First-principles data

| formula | system | method | remark | result |
|---|---|---|---|---|
| clean ruthenium (0001) surface | reaction AlMe3 → C3H8Al* + H* (by C-H scission; AlMe3 = trimethylaluminium) at a full inhibitor layer of aniline (bound by aniline → C6H6N* + ½ H2; 1.9 per nm²), 1.57 nm² of surface per supercell | optB88-vdW//r2SCAN+rVV10 | not checked against measurements; other bonds change too | reaction energy (from the separated reactants to the adsorbed products) -1.45 eV |
| reaction NH3* + Cl* → NH2* + HCl* on the Mo(110) surface | - | rev-vdW-DF2 | not checked against measurements | reaction energy (each species adsorbed separately) 1.66 eV |
| amorphous SiO2 surface with an OH density of 4.1 nm⁻² | reaction O-[C3H9Si]* + HfCp2Cl2 → O-Hf(C5H5)2Cl* + [C3H9Si]Cl (HfCp2Cl2 = dichlorobis(cyclopentadienyl)hafnium) at a full inhibitor layer of (dimethylamino)trimethylsilane (bound by SiMe3(NMe2) + H* → SiC3H9* + C2H7N; 2.8 per nm²), 1.45 nm² of surface per supercell | r2SCAN+rVV10 | not checked against measurements; one patch of a glass that a learned potential made; the slab has a lower form | reaction energy (from the separated reactants to the adsorbed products) 0.31 eV; reaction energy (from the separated reactants to the separated products) 0.32 eV |